Simulation summary

Q: What does r2SCAN+rVV10 give for the (103) surface of BiAlTeCl4 (space group I-4)?
A: The γ_surf is 0.2 J m⁻².

Task: estimate the r2SCAN+rVV10 result for Ca₇Bi₃O₂ (space group I4/mmm).
Answer: bulk modulus B 49 GPa

Task: estimate the r2SCANh result for BiAl₂S₄ (space group P4/nnc).
Answer: mean atomic volume 25 A^3/atom

Q: What does r²SCAN give for a (110)-oriented ordered CuGa₀.₅Al₀.₅Se₂ surface (space group I4̄)?
A: The γ_surf is 0.5 J m⁻².

Task: estimate the r2SCAN+rVV10 result for AgCd₂GaSe₄ (space group Cm).
Answer: bulk modulus B 51 GPa

Q: What does HSE06 give for Bi2W3O12 (space group P21/c)?
A: The calculated VBM–CBM gap is 4.5 eV.

Q: What does HSE06 give for potassium cuprate(III) (KCuO₂) (space group Cmcm)?
A: The highest zone-centre vibrational wavenumber from HSE06, excluding the LO shift is 708 1/cm, the IR intensity of the strongest mode (HSE06) is 1271 km/mol per formula unit, the summed intensity of all IR-active modes per unit volume with the HSE06 hybrid functional is 23.26 km/mol per Å³, the fraction of the total IR intensity in the strongest line (HSE06) is 78 % and the frequency ω of the mode with the highest IR intensity at the HSE06 level is 622 1/cm.

Q: What does r2SCAN+rVV10 give for Mg₂TaN₂ (space group P3̄m1)?
A: The bulk modulus B is 145 GPa.

Q: What does r²SCAN give for LaGaOSe2 (space group Pca21)?
A: The r2SCAN high-frequency relative permittivity is 6.30.

Q: What does r²SCAN give for AlSiTe₃ (space group P3̄1m)?
A: The r2SCAN high-frequency relative permittivity is 9.50.

Q: What does r2SCAN+rVV10 give for a (011)-oriented Rb₃In₂As₂ surface (space group Immm)?
A: The E_vac − E_F is 1.4 eV.

Q: What does r²SCAN give for ordered Ga₀.₅Al₀.₅Sb (space group R3m)?
A: The effective mass of electrons is 0.07 mₑ.

Task: estimate the r2SCAN+U result for Mg₈V₅O₁₆ (space group Cm).
Answer: mean atomic volume 10 A^3/atom

Task: estimate the r2SCAN, quasi-harmonic to first order result for V8O (space group P42/mnm).
Answer: α_V/3 at 300 K (r2SCAN) 6.9 10⁻⁶/K, average linear thermal expansion coefficient from 300 to 1000 K calculated with r2SCAN 7.9 10⁻⁶/K, mode-averaged Grüneisen parameter at 300 K calculated with the r²SCAN functional 1.45 and (∂P/∂T)_V at 300 K (r2SCAN) 4.30 MPa/K

Task: estimate the r²SCAN result for yttrium digermanate (Y₂Ge₂O₇) (space group P2₁/m).
Answer: G 53 GPa and E-modulus 135 GPa

Task: estimate the r²SCAN result for La₆Fe₁₁Al₃ (space group I4cm).
Answer: calculated VBM–CBM gap 0.0 eV

Task: estimate the r²SCAN result for Zr3MoN6 (space group Cmc21).
Answer: r2SCAN Boltzmann-transport lattice thermal conductivity κ_l along the best-conducting direction at 300 K 7.83 W m-1 K-1

Q: What does r2SCAN+rVV10 give for Pb3SnTe4 (space group R-3m)?
A: The bulk modulus B is 45 GPa.

Task: estimate the r²SCAN result for MoAl₅ (space group R3̄c).
Answer: calculated VBM–CBM gap 0.0 eV

Task: estimate the r²SCAN result for MnFe₂Co₃ (space group P4/mmm).
Answer: density ρ 8.25 g/cm³, energy above the convex hull of competing phases 2 meV/atom, cohesive energy 4.68 eV per atom and electronic density of states at the Fermi level N(E_F) 0.15 per eV per atom

Task: estimate the r²SCAN result for the (010) surface of Re3Fe13 (space group Amm2).
Answer: γ_surf 2.7 J m⁻²

Task: estimate the r2SCAN0 result for LiDyO2 (space group Pnma) (remark: 4f moments left out).
Answer: magnetic moment per atom 0.0 Bohr magnetons per atom

Task: estimate the Eliashberg theory (on r2SCAN's linear response, with PBEsol's spin-orbit correction) result for Hf₂SiN (space group P6₃/mmc).
Answer: intrinsic coherence length ξ_0 (r²SCAN, SOC-corrected where applicable) 217 nm, λ⟨ω²⟩ (r2SCAN, with any SOC correction) 492 meV² and logarithmic average phonon frequency ω_log in r2SCAN, including any spin-orbit correction 18.7 meV

Task: estimate the r2SCAN+rVV10 result for La₃ZnN (space group Pnma).
Answer: mean atomic volume 25 A^3/atom